Relaxed structures from a DFT study of Mg on Si's site at the C core of the basal 90° Shockley partial in SiC (P63mc)

They can include metastable forms and reference structures, such as a clean host or a free molecule. Learned potentials proposed many of the starting structures, and made any amorphous part.

The defect in the dipole's cell (C448MgSi447, charge -2), relaxed in r2SCAN:
896
Lattice="19.5527 -20.1928 -1.5565 17.7566 20.1928 1.5522 0 0 12.3107" pbc="T T T"
C 8.89 -5.507 -0.066
C 17.571 -17.965 -0.013
Si 19.366 -17.344 -0.009
C 19.452 -15.449 -0.009
Si 15.94 -14.796 -0.01
Si 21.248 -14.828 -0.008
C 15.969 -12.905 -0.011
C 21.283 -12.92 -0.011
Si 14.207 -12.275 -0.011
Si 19.516 -12.29 -0.01
Si 24.855 -12.303 -0.021
C 14.205 -10.403 -0.013
C 19.52 -10.395 -0.011
C 24.861 -10.386 -0.012
Si 12.429 -9.79 -0.015
Si 17.744 -9.766 -0.011
Si 23.084 -9.753 -0.01
Si 28.433 -9.76 -0.013
C 12.412 -7.918 -0.02
C 17.721 -7.873 -0.011
C 23.074 -7.84 -0.009
C 28.443 -7.825 -0.008
Si 8.883 -7.351 -0.036
Si 14.171 -7.282 -0.014
Si 19.49 -7.241 -0.01
Si 24.858 -7.198 -0.007
Si 30.235 -7.205 -0.016
C 14.132 -5.408 -0.011
C 19.437 -5.351 -0.009
C 24.829 -5.283 -0.003
C 30.26 -5.285 -0.02
Si 10.645 -4.887 -0.022
Si 5.41 -4.808 -0.022
Si 15.875 -4.748 -0.008
Si 21.202 -4.706 -0.009
Si 32.081 -4.689 -0.011
Si 26.619 -4.617 0.032
C 10.659 -3.063 -0.015
C 5.49 -2.927 -0.019
C 15.778 -2.859 -0.002
C 21.087 -2.81 -0.012
C 32.161 -2.782 -0.016
Si 13.991 -2.254 -0.001
Si 3.792 -2.235 0.013
Si 19.267 -2.197 -0.007
Si 24.642 -2.115 0.012
Si 30.374 -2.107 -0.028
C 13.799 -0.371 0.021
C 19.06 -0.313 -0.004
C 36.004 -0.304 -0.006
C 26.563 -2.681 0.092
C 4.051 -0.347 0.074
Si 12.003 0.234 0.06
Si 5.941 0.252 0.132
Si 27.169 0.538 0.372
Si 9.422 0.207 1.157
C 9.103 2.022 1.228
C 8.075 -3.024 1.356
Si 25.079 0.535 1.404
C 20.216 -17.982 1.535
Si 22.033 -17.368 1.54
C 22.116 -15.466 1.532
C 16.804 -15.433 1.528
Si 23.93 -14.856 1.527
Si 18.586 -14.81 1.529
C 13.326 -12.883 1.528
C 18.622 -12.912 1.528
C 23.955 -12.932 1.524
Si 16.859 -12.282 1.527
Si 22.185 -12.298 1.528
C 11.549 -10.412 1.525
C 16.86 -10.398 1.527
C 22.189 -10.391 1.528
C 27.54 -10.402 1.525
Si 9.773 -9.807 1.523
Si 15.085 -9.776 1.526
Si 20.41 -9.763 1.529
Si 25.762 -9.753 1.527
C 9.765 -7.945 1.509
C 15.064 -7.895 1.524
C 20.391 -7.861 1.529
C 25.762 -7.826 1.531
Si 11.529 -7.324 1.524
Si 16.824 -7.256 1.528
Si 22.167 -7.224 1.53
Si 27.549 -7.186 1.536
C 6.258 -5.457 1.514
C 11.51 -5.467 1.527
C 16.774 -5.372 1.53
C 22.118 -5.328 1.531
C 27.557 -5.263 1.548
Si 8.03 -4.869 1.454
Si 13.242 -4.786 1.526
Si 18.527 -4.726 1.531
Si 23.892 -4.675 1.534
Si 29.384 -4.655 1.534
C 2.883 -2.878 1.539
C 13.173 -2.901 1.537
C 18.415 -2.833 1.533
C 23.776 -2.78 1.536
C 29.454 -2.757 1.534
Si 6.375 -2.346 1.527
Si 11.399 -2.307 1.519
Si 16.611 -2.216 1.539
Si 21.939 -2.175 1.532
Si 33.116 -2.173 1.528
C 1.333 -0.32 1.55
C 21.695 -0.292 1.53
C 33.356 -0.281 1.501
Si 19.895 0.328 1.539
Si 35.159 0.336 1.525
Si 29.925 0.395 1.525
C 3.311 2.193 1.536
C 14.395 2.177 1.549
C 19.729 2.221 1.541
Si 10.758 2.734 1.485
Si 16.156 2.821 1.545
Si 21.47 2.865 1.539
Si 31.856 2.894 1.545
C 5.249 4.697 1.542
C 10.689 4.657 1.534
C 16.073 4.713 1.542
C 21.399 4.749 1.545
C 31.919 4.78 1.544
Si 7.071 5.324 1.537
Si 12.46 5.308 1.54
Si 17.838 5.355 1.542
Si 28.426 5.458 1.548
C 12.449 7.227 1.54
C 7.066 7.263 1.511
C 17.801 7.251 1.543
C 23.12 7.282 1.547
C 28.426 7.322 1.542
Si 10.657 7.86 1.542
Si 16.012 7.869 1.543
Si 21.342 7.888 1.544
Si 26.651 7.916 1.548
C 10.662 9.784 1.539
C 16.008 9.765 1.544
C 21.33 9.764 1.542
C 26.644 9.775 1.537
Si 14.228 10.401 1.544
Si 19.558 10.396 1.543
Si 24.867 10.384 1.539
C 24.866 12.249 1.534
C 14.252 12.31 1.547
C 19.572 12.286 1.544
Si 16.04 12.929 1.547
Si 21.348 12.9 1.541
C 16.095 14.824 1.549
C 21.39 14.778 1.542
Si 17.892 15.45 1.549
Si 27.661 -2.092 1.608
C 11.168 -0.432 1.575
C 16.398 -0.332 1.556
Si 3.146 0.303 1.572
Si 14.571 0.285 1.58
C 30.08 2.289 1.559
C 24.911 2.387 1.551
Si 5.162 2.778 1.57
Si 26.662 2.991 1.602
C 26.665 4.846 1.574
Si 23.147 5.404 1.551
C 18.001 17.345 1.555
Si 16.255 17.995 1.552
C 28.155 -0.238 1.738
C 6.74 -0.516 1.764
C 8.284 -0.51 2.456
Si 8.808 -2.333 2.899
Mg 7.92 2.712 2.897
Si 8.883 -7.337 3.043
C 8.879 -5.482 3.016
Si 10.616 -4.825 3.046
Si 24.683 -2.119 3.044
C 24.411 -0.236 3.001
C 30.817 -0.248 3.016
Si 22.555 0.36 3.049
C 7.96 4.843 3.046
C 17.566 -17.965 3.068
Si 19.361 -17.343 3.072
C 19.449 -15.448 3.069
Si 15.95 -14.782 3.068
Si 21.245 -14.826 3.068
C 15.976 -12.898 3.068
C 21.281 -12.919 3.066
Si 14.209 -12.277 3.068
Si 19.514 -12.29 3.067
Si 24.857 -12.304 3.065
C 14.207 -10.405 3.066
C 19.519 -10.395 3.068
C 24.862 -10.386 3.066
Si 12.432 -9.795 3.063
Si 17.743 -9.767 3.067
Si 23.085 -9.753 3.067
Si 28.433 -9.759 3.065
C 12.419 -7.929 3.058
C 17.72 -7.874 3.067
C 23.074 -7.84 3.068
C 28.442 -7.824 3.076
Si 14.173 -7.283 3.062
Si 19.489 -7.242 3.068
Si 24.859 -7.199 3.069
Si 30.235 -7.205 3.077
C 14.134 -5.409 3.062
C 19.435 -5.352 3.07
C 24.831 -5.286 3.07
C 30.262 -5.285 3.085
Si 5.411 -4.812 3.064
Si 15.874 -4.745 3.069
Si 21.199 -4.707 3.07
Si 32.088 -4.696 3.075
Si 26.622 -4.62 3.076
C 5.493 -2.941 3.071
C 10.577 -2.936 3.051
C 15.773 -2.854 3.075
C 21.081 -2.815 3.07
C 32.181 -2.801 3.079
C 26.571 -2.686 3.079
Si 3.777 -2.252 3.082
Si 13.978 -2.245 3.081
Si 19.263 -2.199 3.073
Si 30.412 -2.111 3.071
C 3.943 -0.378 3.113
C 13.704 -0.369 3.135
C 19.049 -0.315 3.071
C 35.993 -0.303 3.076
Si 0.499 0.32 3.095
Si 17.247 0.312 3.084
Si 32.562 0.361 3.053
C 5.866 2.07 3.086
C 11.668 2.116 3.083
C 17.077 2.204 3.081
C 22.356 2.247 3.081
C 32.705 2.255 3.077
C 27.526 2.378 3.149
Si 13.444 2.778 3.088
Si 18.826 2.843 3.078
Si 24.071 2.93 3.101
Si 34.482 2.87 3.078
Si 29.276 2.999 3.093
C 13.38 4.681 3.081
C 18.744 4.73 3.08
C 24.032 4.801 3.101
C 29.299 4.851 3.083
Si 9.738 5.295 3.071
Si 15.153 5.332 3.082
Si 20.501 5.374 3.082
Si 25.783 5.445 3.107
Si 31.07 5.436 3.082
C 9.782 7.242 3.077
C 15.125 7.239 3.082
C 20.465 7.262 3.082
C 25.77 7.31 3.09
Si 7.979 7.849 3.073
Si 13.331 7.857 3.082
Si 18.683 7.878 3.082
Si 23.994 7.904 3.085
Si 29.311 7.919 3.082
C 13.333 9.769 3.084
C 18.673 9.765 3.082
C 23.984 9.769 3.079
Si 11.552 10.421 3.083
Si 16.898 10.398 3.083
Si 22.212 10.392 3.08
C 11.569 12.349 3.086
C 16.919 12.297 3.085
C 22.218 12.269 3.08
Si 18.699 12.918 3.084
Si 23.991 12.872 3.073
Si 13.366 12.951 3.085
C 18.752 14.805 3.086
C 13.411 14.853 3.086
Si 20.539 15.427 3.083
Si 15.222 15.467 3.088
C 15.326 17.365 3.089
Si 18.91 17.979 3.094
Si 11.811 0.225 3.177
Si 5.732 0.253 3.152
Si 27.875 0.565 3.443
Si 8.356 0.267 4.299
C 8.058 -3.01 4.487
Si 29.968 0.54 4.474
C 20.209 -17.978 4.617
Si 22.019 -17.361 4.619
C 22.113 -15.462 4.609
C 16.801 -15.434 4.607
Si 23.926 -14.854 4.593
Si 18.585 -14.811 4.609
C 13.322 -12.89 4.607
C 18.622 -12.913 4.607
C 23.95 -12.935 4.602
Si 16.858 -12.282 4.607
Si 22.181 -12.298 4.605
C 11.55 -10.412 4.602
C 16.859 -10.398 4.607
C 22.19 -10.392 4.606
C 27.542 -10.396 4.606
Si 9.773 -9.808 4.597
Si 15.085 -9.774 4.604
Si 20.411 -9.762 4.606
Si 25.762 -9.752 4.604
C 9.766 -7.947 4.582
C 15.062 -7.892 4.603
C 20.393 -7.859 4.607
C 25.761 -7.824 4.609
Si 11.528 -7.321 4.587
Si 16.824 -7.256 4.605
Si 22.17 -7.222 4.608
Si 27.545 -7.178 4.615
C 6.257 -5.465 4.595
C 11.508 -5.461 4.578
C 16.772 -5.372 4.608
C 22.125 -5.323 4.609
C 27.534 -5.24 4.627
Si 8.021 -4.863 4.551
Si 13.247 -4.796 4.601
Si 18.526 -4.726 4.609
Si 23.904 -4.668 4.607
Si 29.339 -4.604 4.61
C 2.885 -2.874 4.624
C 13.184 -2.92 4.609
C 18.413 -2.834 4.612
C 23.81 -2.764 4.599
C 29.336 -2.628 4.606
Si 11.413 -2.361 4.623
Si 6.382 -2.283 4.604
Si 16.61 -2.216 4.615
Si 21.95 -2.172 4.602
Si 33.127 -2.174 4.61
C 1.345 -0.321 4.645
C 16.409 -0.332 4.622
C 21.696 -0.292 4.579
C 33.356 -0.282 4.608
Si 14.592 0.288 4.636
Si 19.893 0.328 4.6
Si 35.156 0.337 4.619
Si 25.119 0.387 4.6
C 8.886 2.034 4.62
C 14.405 2.18 4.622
C 19.724 2.22 4.616
C 24.959 2.285 4.632
C 30.138 2.391 4.622
Si 10.648 2.665 4.602
Si 5.175 2.765 4.617
Si 16.16 2.824 4.619
Si 21.463 2.865 4.617
Si 31.89 2.936 4.618
C 10.659 4.624 4.612
C 5.254 4.69 4.62
C 16.076 4.714 4.619
C 21.396 4.751 4.621
C 26.663 4.833 4.649
C 31.939 4.809 4.619
Si 7.077 5.315 4.577
Si 12.441 5.29 4.617
Si 17.84 5.356 4.619
Si 23.141 5.417 4.627
Si 28.426 5.448 4.631
C 12.441 7.219 4.62
C 7.069 7.258 4.627
C 17.802 7.251 4.621
C 23.116 7.29 4.624
C 28.426 7.315 4.623
Si 10.655 7.862 4.614
Si 16.013 7.869 4.62
Si 21.34 7.891 4.621
Si 26.652 7.915 4.626
C 10.661 9.786 4.624
C 16.008 9.765 4.621
C 21.328 9.766 4.62
C 26.644 9.773 4.615
Si 14.228 10.403 4.622
Si 19.557 10.397 4.621
Si 24.869 10.386 4.616
C 14.251 12.313 4.624
C 19.571 12.285 4.622
C 24.868 12.253 4.611
Si 16.04 12.93 4.624
Si 21.347 12.9 4.62
C 16.094 14.824 4.626
C 21.388 14.777 4.621
Si 17.892 15.451 4.627
C 18 17.347 4.633
Si 16.252 17.995 4.63
Si 27.38 -2.064 4.674
C 6.598 -0.4 4.683
Si 3.169 0.3 4.667
C 3.32 2.189 4.657
Si 26.668 2.973 4.676
C 11.025 -0.54 4.835
C 26.894 -0.231 4.799
C 9.477 -0.58 5.512
Si 8.976 -2.389 5.963
C 17.568 -17.965 6.146
C 19.451 -15.448 6.148
Si 15.939 -14.795 6.145
Si 21.246 -14.825 6.147
C 15.969 -12.905 6.145
C 21.281 -12.919 6.146
Si 14.206 -12.275 6.144
Si 19.514 -12.289 6.145
Si 24.855 -12.313 6.138
C 14.204 -10.402 6.142
C 19.52 -10.395 6.145
C 24.866 -10.395 6.143
Si 12.429 -9.79 6.14
Si 17.744 -9.766 6.144
Si 23.086 -9.757 6.144
Si 28.434 -9.758 6.143
C 12.412 -7.918 6.134
C 17.721 -7.873 6.144
C 23.076 -7.842 6.146
C 28.444 -7.825 6.149
Si 8.883 -7.352 6.118
Si 14.171 -7.282 6.142
Si 19.49 -7.241 6.146
Si 24.859 -7.198 6.148
Si 30.235 -7.204 6.141
C 8.89 -5.507 6.089
C 14.13 -5.407 6.144
C 19.437 -5.351 6.147
C 30.26 -5.285 6.136
Si 10.645 -4.889 6.133
Si 5.41 -4.808 6.131
Si 15.873 -4.747 6.147
Si 21.202 -4.706 6.146
Si 32.081 -4.689 6.145
C 10.657 -3.065 6.143
C 5.49 -2.927 6.133
C 21.087 -2.81 6.144
C 32.161 -2.782 6.14
Si 19.266 -2.197 6.148
Si 30.374 -2.107 6.128
C 24.234 -0.26 6.103
C 30.639 -0.215 6.08
Si 22.49 0.351 6.128
Si 32.494 0.371 6.126
C 11.712 2.125 6.148
Si 7.984 2.713 6.068
C 7.96 4.654 6.13
Si 9.757 5.28 6.139
Si 19.362 -17.342 6.152
C 24.829 -5.283 6.153
Si 26.619 -4.617 6.187
C 15.775 -2.858 6.154
C 26.563 -2.681 6.247
Si 13.986 -2.251 6.155
Si 3.792 -2.235 6.164
Si 24.642 -2.115 6.167
C 13.788 -0.367 6.179
C 4.049 -0.347 6.225
C 19.06 -0.312 6.151
C 36.003 -0.304 6.153
Si 11.986 0.237 6.222
Si 0.494 0.323 6.171
Si 17.242 0.311 6.163
C 6.096 2.142 6.181
C 17.074 2.204 6.16
C 22.348 2.246 6.151
C 32.693 2.257 6.157
C 27.513 2.355 6.227
Si 13.467 2.793 6.155
Si 18.826 2.841 6.157
Si 24.066 2.934 6.154
Si 29.267 2.947 6.176
Si 34.478 2.867 6.16
C 13.388 4.69 6.156
C 18.744 4.729 6.159
C 24.029 4.803 6.159
C 29.292 4.82 6.169
Si 15.158 5.337 6.156
Si 20.501 5.373 6.16
Si 25.783 5.443 6.181
Si 31.063 5.425 6.16
C 9.76 7.22 6.152
C 15.128 7.241 6.159
C 20.465 7.261 6.16
C 25.77 7.309 6.167
Si 7.975 7.871 6.151
Si 13.333 7.857 6.156
Si 18.683 7.878 6.16
Si 23.994 7.904 6.162
Si 29.311 7.92 6.159
C 13.335 9.767 6.16
C 18.673 9.765 6.16
C 23.984 9.769 6.156
Si 11.555 10.417 6.161
Si 16.898 10.398 6.161
Si 22.211 10.391 6.158
C 11.576 12.338 6.166
C 16.918 12.297 6.163
C 22.218 12.268 6.157
Si 13.369 12.949 6.165
Si 18.699 12.918 6.162
Si 23.992 12.868 6.151
C 13.417 14.849 6.168
C 18.752 14.806 6.164
Si 20.539 15.429 6.164
Si 15.225 15.466 6.167
C 15.332 17.364 6.17
Si 18.911 17.98 6.176
Si 5.937 0.253 6.266
Si 27.169 0.538 6.526
Si 9.401 0.21 7.347
C 8.072 -3.034 7.513
Si 8.03 -4.876 7.609
Si 25.079 0.535 7.559
C 8.969 2.101 7.587
C 20.224 -17.979 7.69
C 22.118 -15.465 7.687
C 16.802 -15.432 7.684
Si 23.927 -14.856 7.681
Si 18.584 -14.808 7.684
C 13.325 -12.883 7.683
C 18.621 -12.911 7.684
C 23.953 -12.938 7.68
Si 16.857 -12.281 7.683
Si 22.181 -12.298 7.683
C 11.549 -10.412 7.681
C 16.859 -10.398 7.682
C 22.191 -10.393 7.684
C 27.542 -10.404 7.681
Si 9.773 -9.807 7.678
Si 15.085 -9.776 7.681
Si 20.411 -9.763 7.684
Si 25.763 -9.756 7.682
C 9.765 -7.946 7.664
C 15.063 -7.894 7.679
C 20.391 -7.861 7.685
C 25.763 -7.829 7.686
Si 11.53 -7.325 7.679
Si 16.824 -7.256 7.683
Si 22.168 -7.226 7.685
Si 27.55 -7.186 7.691
C 6.256 -5.459 7.669
C 11.51 -5.468 7.683
C 16.773 -5.372 7.685
C 22.119 -5.33 7.687
C 27.556 -5.264 7.703
Si 13.241 -4.785 7.682
Si 18.527 -4.726 7.686
Si 23.892 -4.675 7.689
Si 29.384 -4.654 7.689
C 2.887 -2.872 7.696
C 13.169 -2.898 7.694
C 18.415 -2.833 7.688
C 23.776 -2.78 7.691
C 29.453 -2.756 7.689
Si 6.374 -2.355 7.677
Si 11.393 -2.307 7.676
Si 16.61 -2.215 7.694
Si 21.939 -2.175 7.687
Si 33.116 -2.173 7.684
C 11.157 -0.424 7.744
C 1.341 -0.317 7.708
C 16.398 -0.332 7.711
C 21.695 -0.292 7.685
C 33.355 -0.28 7.658
Si 3.155 0.305 7.722
Si 14.572 0.286 7.733
Si 19.895 0.329 7.694
Si 35.158 0.337 7.682
Si 29.924 0.395 7.68
C 3.346 2.195 7.709
C 14.397 2.178 7.705
C 19.731 2.221 7.695
C 30.08 2.289 7.714
C 24.911 2.387 7.706
Si 5.189 2.794 7.693
Si 10.754 2.752 7.668
Si 16.158 2.821 7.7
Si 21.471 2.865 7.694
Si 31.855 2.894 7.7
C 5.249 4.699 7.694
C 10.691 4.662 7.688
C 16.073 4.713 7.697
C 21.399 4.75 7.7
C 26.665 4.847 7.729
C 31.919 4.78 7.699
Si 7.064 5.304 7.661
Si 12.467 5.311 7.694
Si 17.839 5.355 7.698
Si 23.148 5.404 7.706
Si 28.426 5.458 7.703
C 7.078 7.235 7.688
C 12.446 7.228 7.697
C 17.801 7.251 7.699
C 23.12 7.282 7.702
C 28.426 7.322 7.698
Si 10.652 7.851 7.693
Si 16.013 7.869 7.698
Si 21.342 7.888 7.699
Si 26.651 7.916 7.703
C 10.66 9.777 7.7
C 16.009 9.765 7.7
C 21.33 9.764 7.697
C 26.644 9.775 7.692
Si 14.229 10.401 7.7
Si 19.558 10.396 7.698
Si 24.867 10.384 7.694
C 24.866 12.248 7.689
C 14.252 12.31 7.703
C 19.572 12.286 7.7
Si 16.04 12.929 7.702
Si 21.348 12.9 7.697
C 16.095 14.824 7.705
C 21.39 14.778 7.698
Si 17.892 15.45 7.705
C 18.001 17.344 7.712
Si 16.255 17.995 7.709
Si 27.66 -2.092 7.764
Si 26.662 2.992 7.757
C 6.742 -0.524 7.91
C 28.154 -0.238 7.894
C 8.276 -0.532 8.62
Si 8.806 -2.355 9.056
Si 7.95 2.714 9.117
C 17.565 -17.964 9.22
Si 19.359 -17.341 9.223
C 19.448 -15.447 9.223
Si 15.949 -14.782 9.223
Si 21.244 -14.824 9.224
C 15.976 -12.897 9.223
C 21.28 -12.919 9.221
Si 14.209 -12.277 9.224
Si 19.513 -12.289 9.223
Si 24.858 -12.317 9.217
C 14.207 -10.405 9.221
C 19.519 -10.395 9.223
C 24.868 -10.397 9.221
Si 12.432 -9.795 9.219
Si 17.743 -9.767 9.222
Si 23.087 -9.758 9.223
Si 28.434 -9.758 9.221
C 12.419 -7.929 9.213
C 17.72 -7.874 9.222
C 23.077 -7.843 9.224
C 28.444 -7.824 9.23
Si 8.883 -7.34 9.199
Si 14.173 -7.283 9.217
Si 19.489 -7.242 9.223
Si 24.86 -7.199 9.225
Si 30.235 -7.204 9.232
C 8.879 -5.485 9.172
C 14.135 -5.409 9.216
C 19.435 -5.352 9.225
C 24.832 -5.286 9.225
C 30.262 -5.285 9.24
Si 5.41 -4.815 9.219
Si 10.617 -4.83 9.201
Si 15.874 -4.746 9.224
Si 21.2 -4.708 9.225
Si 32.088 -4.696 9.231
Si 26.622 -4.62 9.232
C 5.495 -2.942 9.226
C 10.575 -2.941 9.207
C 15.774 -2.854 9.23
C 21.082 -2.815 9.225
C 32.181 -2.801 9.235
C 26.571 -2.686 9.235
Si 3.787 -2.244 9.236
Si 13.98 -2.246 9.237
Si 19.264 -2.199 9.228
Si 24.683 -2.119 9.2
Si 30.412 -2.111 9.226
C 19.051 -0.316 9.226
C 35.996 -0.302 9.232
C 24.411 -0.236 9.156
C 30.816 -0.248 9.171
Si 17.251 0.312 9.238
Si 22.555 0.36 9.204
Si 32.56 0.361 9.208
C 6.065 2.132 9.224
C 11.674 2.119 9.24
C 17.084 2.204 9.233
C 22.357 2.247 9.236
C 32.703 2.256 9.233
Si 13.458 2.779 9.243
Si 18.831 2.844 9.232
Si 34.479 2.871 9.233
Si 29.275 2.999 9.249
C 7.955 4.643 9.186
C 13.383 4.681 9.236
C 18.746 4.731 9.235
C 29.299 4.851 9.238
Si 9.76 5.271 9.223
Si 15.157 5.333 9.238
Si 20.502 5.374 9.237
Si 31.07 5.436 9.238
C 9.76 7.209 9.233
C 15.125 7.239 9.238
C 20.466 7.262 9.237
C 25.77 7.31 9.246
Si 7.978 7.858 9.228
Si 13.331 7.857 9.238
Si 18.684 7.878 9.237
Si 23.994 7.904 9.241
Si 29.311 7.919 9.237
C 13.334 9.768 9.239
C 18.674 9.765 9.237
C 23.984 9.768 9.234
Si 11.553 10.418 9.238
Si 16.899 10.399 9.238
Si 22.211 10.391 9.236
C 11.57 12.346 9.242
C 16.92 12.298 9.24
C 22.217 12.268 9.235
Si 18.7 12.919 9.239
Si 23.991 12.87 9.228
Si 13.367 12.951 9.24
C 18.754 14.807 9.242
C 13.411 14.853 9.242
Si 20.541 15.43 9.239
Si 15.222 15.467 9.243
C 15.325 17.366 9.245
C 13.709 -0.367 9.29
C 3.972 -0.35 9.267
Si 5.772 0.244 9.302
Si 11.823 0.22 9.336
Si 0.504 0.322 9.25
C 27.525 2.378 9.304
Si 2.49 2.829 9.251
Si 24.071 2.93 9.256
C 24.032 4.801 9.256
Si 25.783 5.445 9.262
Si 18.912 17.981 9.25
Si 27.874 0.565 9.599
Si 8.348 0.214 10.439
C 8.054 -3.018 10.643
Si 29.968 0.54 10.629
C 8.795 2.074 10.629
C 9.766 -7.948 10.738
Si 11.528 -7.322 10.743
C 11.509 -5.462 10.734
Si 8.019 -4.87 10.707
C 21.696 -0.292 10.734
C 20.212 -17.978 10.757
Si 22.023 -17.362 10.764
C 22.115 -15.463 10.759
C 16.802 -15.434 10.762
Si 23.927 -14.856 10.764
Si 18.585 -14.811 10.764
C 13.322 -12.89 10.762
C 18.622 -12.913 10.763
C 23.95 -12.937 10.754
Si 16.858 -12.282 10.763
Si 22.181 -12.298 10.76
C 11.55 -10.412 10.758
C 16.859 -10.398 10.762
C 22.19 -10.392 10.761
C 27.542 -10.398 10.754
Si 9.773 -9.808 10.753
Si 15.085 -9.775 10.76
Si 20.411 -9.762 10.761
Si 25.762 -9.753 10.761
C 15.063 -7.892 10.758
C 20.393 -7.859 10.762
C 25.761 -7.825 10.764
Si 16.824 -7.256 10.761
Si 22.17 -7.223 10.763
Si 27.545 -7.178 10.77
C 6.256 -5.466 10.751
C 16.773 -5.372 10.762
C 22.125 -5.323 10.763
C 27.534 -5.24 10.782
Si 13.249 -4.798 10.756
Si 18.526 -4.726 10.764
Si 23.904 -4.668 10.762
Si 29.339 -4.604 10.765
C 2.89 -2.866 10.776
C 13.188 -2.923 10.764
C 18.414 -2.834 10.766
C 23.81 -2.764 10.754
C 29.336 -2.628 10.762
Si 11.419 -2.365 10.775
Si 6.379 -2.295 10.763
Si 16.613 -2.217 10.769
Si 21.95 -2.173 10.757
Si 33.127 -2.174 10.765
Si 27.38 -2.064 10.83
C 6.597 -0.404 10.846
C 1.356 -0.318 10.797
C 16.415 -0.332 10.775
C 33.356 -0.282 10.763
Si 3.183 0.3 10.826
Si 14.602 0.288 10.791
Si 19.894 0.328 10.756
Si 35.156 0.338 10.773
Si 25.119 0.387 10.755
C 3.362 2.189 10.792
C 14.423 2.18 10.768
C 19.725 2.22 10.771
C 24.958 2.285 10.788
C 30.137 2.391 10.778
Si 10.688 2.673 10.76
Si 5.211 2.779 10.795
Si 16.172 2.825 10.77
Si 21.464 2.865 10.772
Si 31.888 2.937 10.774
Si 26.668 2.973 10.831
C 10.658 4.616 10.769
C 5.257 4.688 10.776
C 16.08 4.715 10.774
C 21.396 4.751 10.776
C 26.663 4.833 10.805
C 31.938 4.809 10.775
Si 7.073 5.284 10.757
Si 12.451 5.289 10.774
Si 17.842 5.357 10.774
Si 23.141 5.417 10.782
Si 28.426 5.448 10.787
C 7.082 7.223 10.762
C 12.438 7.215 10.774
C 17.803 7.252 10.775
C 23.116 7.29 10.779
C 28.426 7.315 10.778
Si 10.65 7.85 10.775
Si 16.014 7.87 10.775
Si 21.34 7.891 10.777
Si 26.652 7.914 10.781
C 10.66 9.776 10.775
C 16.009 9.766 10.776
C 21.328 9.766 10.775
C 26.644 9.773 10.77
Si 14.229 10.403 10.777
Si 19.557 10.397 10.776
Si 24.869 10.385 10.772
C 14.252 12.313 10.779
C 19.572 12.286 10.778
C 24.867 12.252 10.766
Si 16.041 12.93 10.779
Si 21.347 12.899 10.775
C 16.095 14.825 10.781
C 21.388 14.777 10.776
Si 17.893 15.452 10.782
C 18.002 17.349 10.788
Si 16.253 17.995 10.786
C 11.041 -0.541 10.978
C 26.893 -0.231 10.955
C 9.495 -0.586 11.632
Si 8.979 -2.388 12.11
C 30.639 -0.215 12.235
Si 7.994 2.698 12.248
C 24.234 -0.26 12.259
Si 0.495 0.323 12.322
Si 17.244 0.311 12.319
Si 22.49 0.351 12.284
Si 32.494 0.371 12.281
C 6.1 2.14 12.349
C 11.75 2.122 12.275
C 17.076 2.204 12.316
C 22.348 2.246 12.307
C 32.693 2.257 12.311
Si 13.489 2.794 12.297
Si 18.827 2.841 12.313
Si 24.066 2.934 12.31
Si 29.267 2.947 12.332
Si 34.478 2.867 12.314
C 7.963 4.641 12.293
C 13.392 4.69 12.311
C 18.745 4.729 12.314
C 24.029 4.803 12.314
C 29.292 4.82 12.324
Si 9.758 5.273 12.312
Si 15.161 5.339 12.312
Si 20.502 5.373 12.316
Si 25.783 5.443 12.336
Si 31.063 5.425 12.316
C 9.759 7.215 12.312
C 15.129 7.242 12.313
C 20.465 7.262 12.316
C 25.77 7.309 12.322
Si 7.976 7.868 12.304
Si 13.333 7.856 12.313
Si 18.683 7.878 12.315
Si 23.994 7.903 12.318
Si 29.311 7.92 12.315
C 13.335 9.767 12.314
C 18.673 9.765 12.315
C 23.984 9.768 12.312
Si 11.555 10.416 12.314
Si 16.898 10.399 12.316
Si 22.211 10.39 12.313
C 11.576 12.337 12.318
C 16.919 12.298 12.318
C 22.217 12.267 12.312
Si 13.369 12.949 12.32
Si 18.7 12.919 12.317
Si 23.991 12.866 12.307
C 13.417 14.85 12.323
C 18.753 14.808 12.319
Si 20.541 15.432 12.318
Si 15.225 15.466 12.322
C 15.332 17.364 12.325
Si 18.914 17.982 12.331
C 27.513 2.354 12.383
